Calculated properties

With DFT (PBEsol), we obtain for a (001) film of Sc2InN3 (about 10 Å thick ({110} on the underlying cubic axes), with Y for the outermost Sc) an electron affinity (EA) of 2.33 eV.